DFT results

When YPd₂Ga₃ (0001) (#191) (terminated by 3 Ga, with YPd₂ beneath) is calculated with DFT (r2SCAN), the work function is 4.9 eV. We ran DFT (r2SCAN) on the (100) surface of L10 MnIr (P4/mmm) (ending in half a plane of Mn over Ir) and found that its surface energy is 2.9 J/m2. We ran DFT (r2SCAN) on a neutral Pb vacancy in Pb3O4 (P42/mbc) (site 8h at 0.15 0.16 0, Pb-rich) and found that its change of net moment is 0.0 μB. When Tm(Au) in K₂AuP (#63) is calculated with r²SCAN+rVV10 with HSE06 band edges, the unpaired electrons outside 4f shells (charge +2) is 0.00, the unpaired electrons outside 4f shells (charge +1) is 1 and the unpaired electrons outside 4f shells (charge 0) is 0.00.